Computed values

At the PBEsol on HSE06 geometries level, F on O's site next to Ti on Hf's site in HfO2 (Pca21) (charge 0, spin 1/2, on the O site with 3 Hf at a mean 2.10 Å, about C1 symmetry, nucleus: Ti with 6 O at 2.04 to 2.39 Å and 1 F at 2.15 Å, part of the defect and with the most spin) (remark: transition-metal guests' couplings missed their lab check; the electron may be partly the host's own; the orbital term is left out, and may be large) shows an axial ⁴⁷Ti hyperfine coupling b (A∥ = a + 2b) of 16.0 MHz.

At the r²SCAN+rVV10 level, CH4 on F-passivated α-Al2O3(0001) with 5.1 terminal and 5.1 bridging F per nm² (molecular adsorbate, areal density 0.73 nm⁻²) (remark: not checked against measurements) shows an adsorption energy (negative if bound) of -0.15 eV.

At the DFT-PBEsol level, the band of the O-H stretch of OH bonded to Hf (the higher in wavenumber of 2 such; one mode per cell) at the reacting site after the step Hf-O-H* + SiMe3(NMe2) → Hf-O-SiMe3* + HNMe2 (earlier: HfCl4 binds at O-H and loses Cl as HCl, then H2O replaces the grafted group's Cl with OH, releasing HCl (three times)) on α-cristobalite SiO2(101) with 4.9 single silanols per nm² (1.6 nm² cell) (remark: such values missed their lab check in r2SCAN+rVV10; another conformer than in r2SCAN+rVV10; the product may have lower forms) shows a harmonic wavenumber of 3749 cm-1.

According to HSE06 on r²SCAN geometries, an O atom (bonded to 2 In and 1 Zn; 3.20 Å from the defect) at an O vacancy with one H 2.3 Å away (charge -1; as H on metal; the missing O was bonded to 1 In and 3 Zn; the metals nearest to the vacant site are In at 1.5 Å, Zn at 1.7 Å, Zn at 1.9 Å, Zn at 2.4 Å and Zn at 3.4 Å) in amorphous In-Zn-O with In:Zn = 1:1 (remark: such values missed their lab check; a learned potential made the glass; it may ionize in a larger cell; metals trap two of the electrons, and in HSE06 such forms are almost never as stable as charge +1) has a quadrupole coupling C_Q of ¹⁷O of 3.88 MHz.

At the rev-vdW-DF2 level, an ordered monolayer of the carboxylic acid C12H24O3 (R-COOH → RCOO* + ½ H2, R = 11-hydroxyundecyl) on bare (110)-oriented tantalum surface (Γ = 4.35 molecules nm⁻², 1/cell) (remark: not checked against measurements) shows a work function of the uncoated surface of 4.98 eV.

At the HSE06 on r²SCAN geometries level, an O atom (bonded to 2 Ga and 2 Zn at 1.85 to 2.18 Å) in amorphous Ga-Zn oxide (Ga:Zn = 1:1) (defect-free, quenched sample 6) (remark: such values missed their lab check; a learned potential made the glass) shows a quadrupole coupling C_Q of ¹⁷O of 2.47 MHz.

According to DFT-HSE06, a native Si interstitial in Si-I (spin state with total moment 1 μB for defect charge +1 and 0 μB for defect charge 0, metastable form of the defect at charge +1) (remark: one charge is never the lowest (negative U); such values missed their lab check) has a relaxation energy (charge +1, from the geometry of charge 0) of 0.31 eV and a relaxation energy (charge 0, from the geometry of charge +1) of 0.47 eV.

At the r²SCAN on HSE06 geometries level, a pair made of Sc replacing Si and F replacing C in 4H-SiC (P63mc, No. 186) (4H polytype, charge +1, spin 1/2, on the hexagonal site of C and the quasi-cubic site of Si, about Cs symmetry, nucleus: Si with 4 C at 1.87 to 1.90 Å, 2.92 Å from the atom with the most spin, mean of 2 alike) shows a net spin on the atom (in its Voronoi cell) of 0.018 electrons.

At the RPBE//rev-vdW-DF2 level, adsorbed H2O on Ru(0001) bearing 0.6 preadsorbed 4-isopropyltoluene (p-cymene) molecules per nm² (1.59 nm² cell, cymene: p-cymene) (remark: the same calculation in rev-vdW-DF2 missed its lab check on clean surfaces; the clean surface's cell may differ in width) shows a change in adsorption energy from the clean surface (positive if weaker) of 0.06 eV.

According to DFT-r2SCAN, a pair made of P replacing Si and F replacing O in zircon-type HfSiO4 (most stable configuration of each charge state) (remark: not checked against measurements) has a relaxation volume (charge -4, Fermi level at the valence band top) of 17.1 Å³, a relaxation volume (charge -4, Fermi level at the conduction band bottom) of 1.2 Å³, a slope of the formation energy with tensile biaxial strain in the (001) plane (charge -4, Fermi level at the valence band top) of -220 meV/%, a slope of the formation energy with tensile strain under uniaxial stress along [100] (charge -4, Fermi level at the valence band top, minimum over orientations) of -140 meV/% and a slope of the formation energy with tensile strain under uniaxial stress along [100] (charge -4, Fermi level at the valence band top, maximum over orientations) of -69 meV/%.

At the DD-r²SCAN level, Mg on Zr's site next to Mg on Zr's site in monoclinic ZrO2 (P21/c) (in its lowest form at each charge) (remark: not checked against measurements) shows a lowest principal value of the elastic dipole (positive if it expands the crystal) (charge -2, Fermi level at the valence band top) of -9.2 eV, a middle principal value of the elastic dipole (positive if it expands the crystal) (charge -2, Fermi level at the valence band top) of -2.5 eV and a highest principal value of the elastic dipole (positive if it expands the crystal) (charge -2, Fermi level at the valence band top) of 7.5 eV.

According to HSE06+D3(BJ), the H interstitial near the amorphous SiO2/monolayer MoS2 interface (0.4 Å into monolayer MoS2 from interface 1, bonded to 1 O in charge state +1 and to 1 S in charge state -1) (remark: one site in one model; includes a wider rearrangement of the stack; its depth differs with its charge; this method missed its lab check; includes rebonding) has a mass-weighted displacement ΔQ between the charge states (+1/-1) of 6.6 amu^½ Å.

At the HSE06//r²SCAN+rVV10 level, AlN(10-10) + 8.6 Cl/nm² (adsorbed on the bare surface) (0.93 nm² surface cell) (remark: a rebuilt layer, which a real surface needn't reach) shows a shift of the vacuum level from the unmodified surface (against the potential deep in the slab) of 1.87 eV.

At the harmonic transition-state theory on optB88-vdW//rev-vdW-DF2 level, the step MoCl4* + SiI3* → MoCl3* + SiClI3* on the Si-terminated (10-11) facet of hexagonal MoSi2 (remark: the same calculation in rev-vdW-DF2 missed its lab check on barriers; the surface itself rearranges; an adsorbate has partly split; a lower path, on which other bonds change too, may exist) shows a log10 of the forward rate constant in s⁻¹ (200 °C, per site at unit coverages) of -2.6, a log10 of the forward rate constant in s⁻¹ (300 °C, per site at unit coverages) of 0.1 and a log10 of the forward rate constant in s⁻¹ (400 °C, per site at unit coverages) of 2.0.

At the DFT-r2SCAN level, Sn on La's site in hexagonal La2O3 (P-3m1) (net spin 1 μB at charge 0 and 0 μB at charge -1) (remark: one charge is never the lowest (negative U); such values missed their lab check) shows an emission width at 0 K (electron capture at charge 0) of 0.51 eV.

According to DFT-r2SCAN, cation-deficient wurtzite Al0.75Sc0.25N with 2.08% of cation sites vacant to compensate Hf on 6.25% of cation sites ((0001) film, -1% biaxial strain, one Al32Sc12Hf3N48 SQS, lowest-barrier unconstrained switching path found, 48 f.u.) (remark: not checked against measurements) has a switching barrier of 63.2 meV per formula unit.